Simulation summary

InGa₃V₄O₁₆ (C2) by DFT (PBEsol) => energy of mixing from InVO4 and GaVO4 in the P2/c structure 11.55 meV/atom
SrPdSb, (11-20) film, about 9 Å thick, orientation given in the ordered crystal's axes, with arsenic in place of the outermost antimony by BLYP => theoretical band gap 0.00 eV
mitrofanovite Pt₃Te₄ (R3̄m), substitutional I impurity at the Te site (site 1 of 2), 1 in every 16 substituted by optB88-vdW (remark: doubtful: it includes the strain energy of another functional's geometry) => substitution energy 0.16 eV
Fe2Co3Ge (P-3m1) by GAM => largest spin moment on one atom 3.020 μB
Y₂ZnGa₃ (P3m1) by DFT (PBEsol) => elastic constant C33 93.13 GPa, elastic constant C44 72.07 GPa, Poisson's ratio (Hill average) 0.219, longitudinal speed of sound in a polycrystal 4.926 km/s, transverse speed of sound in a polycrystal 2.954 km/s, elastic Debye temperature 361.8 K
Ca₂NiAgC (P4/mmm), substitutional B impurity at the C site, 1 in every 6 substituted by r2SCAN+SOC => density of states within about 0.4 eV of the Fermi level 0.361 states/eV per atom
SnGe₆Si (Amm2), neutral vacancy on the Ge sublattice (site 1 of 4), 32-atom supercell, elemental reference states by vdW-DF2 (remark: doubtful: it includes the strain energy of another functional's geometry) => formation energy 0.48 eV
Sc2Al3Ge2 (C2/m) by HISS => density of states within about 0.2 eV of the Fermi level 0.258 states/eV per atom